Computed values

Calculations on perovskite RbMnF3 in Pm-3m with r²SCAN+U yield a largest spin moment within a sphere of 4.26 μB.
With r2SCAN meta-GGA, we obtain for orthorhombic TaDy$_3$O$_7$ in C222$_1$ a nearest neighbours (Ta–O) of 1.92 Å and a nearest neighbours (Dy–O) of 2.21 Å.
With r²SCAN+rVV10, we obtain for rhombohedral SbAs$_3$ in R3m an elastic constant (C11) of 127 GPa, an elastic constant (C12) of 43.0 GPa, an elastic constant (C13) of 28.6 GPa, an elastic constant (C33) of 35.4 GPa, an elastic constant (C44) of 37.5 GPa and an elastic constant (C14) of 23.3 GPa.
With r2SCAN meta-GGA, we obtain for trigonal PdBiSe in P3m1 an absorption of a small sphere in water (400 to 700 nm) of 13 μm²/μm³ and an absorption of a small sphere in water (700 to 1350 nm) of 3.7 μm²/μm³.
With r²SCAN shifted to the HSE06 gap, we obtain for LiTlHfF6 in P-31c a refractive index at 589 nm (across c) of 1.56 and a refractive index at 589 nm (along c) of 1.57.
Calculations on Cs2CrBr6 in Fm-3m with r²SCAN+U+rVV10 yield a mean Bader basin volume (Cs) of 35.5 Å³, a mean Bader basin volume (Cr) of 10.0 Å³ and a mean Bader basin volume (Br) of 35.4 Å³.
With r2SCAN meta-GGA, we obtain for LiGa in Fd-3m a mean Bader basin volume (Li) of 3.6 Å³ and a mean Bader basin volume (Ga) of 25.8 Å³.
With r2SCAN meta-GGA, we obtain for Ca2CeS4 in Pbam an electrons per atom (filled shells, Ce 5d) of 2.1, an electrons per atom (filled shells, Ce 4f) of 1.0, a band centre from the valence band top (filled shells, Ce 4f) of -0.63 eV, an electrons per atom (filled shells, S 3p) of 4.9 and a band centre from the valence band top (filled shells, S 3p) of -1.46 eV.
Calculations on rhombohedral La$_2$Se$_3$O$_{12}$ in R$\bar{3}$c with r2SCAN meta-GGA yield a nearest neighbours (Se–O) of 1.64 Å and a nearest neighbours (La–O) of 2.38 Å.
With r2SCAN meta-GGA, we obtain for tetragonal CmSiO$_4$ in I4$_1$/amd a plasma frequency of 0.96 eV, a rms Fermi velocity of 1.13 ×10⁵ m/s, a resistivity times mean free path of 65.1 ×10⁻¹⁶ Ω m², a lowest plasma frequency of 0.92 eV, a highest plasma frequency of 0.98 eV and a resistivity times mean free path along best axis of 64.8 ×10⁻¹⁶ Ω m².
With HSE06 hybrid DFT, we obtain for CeInGa2I6 in R3 a sizes of the largest moments within atomic spheres (Ce) of 1.01 μB.
Calculations on tetragonal Fe$_4$Ta$_4$Si$_7$ in I4/mmm with r2SCAN meta-GGA yield a calculated band gap of 0.00 eV.
Calculations on cubic TlSm in Pm$\bar{3}$m with r2SCAN meta-GGA yield a states at the Fermi level of 0.61 per eV per atom.
With r2SCAN meta-GGA, we obtain for La3AsO3 in C2/m a distance to the next valence band of 0.04 eV.
With r2SCAN meta-GGA, we obtain for triclinic Mo$_2$GaLiO$_8$ in P$\bar{1}$ a hole mass (at 10° from the normal to the ab plane) of 13 m_e, a hole mass (at 15° from [110]) of 21 m_e and a hole mass (at 16° from [1−10]) of 37 m_e.
Calculations on triclinic Os$_2$KO$_6$ in P$\bar{1}$ with r2SCAN meta-GGA yield a mean Bader basin volume (K) of 17.7 Å³, a mean Bader basin volume (Os) of 10.2 Å³ and a mean Bader basin volume (O) of 12.2 Å³.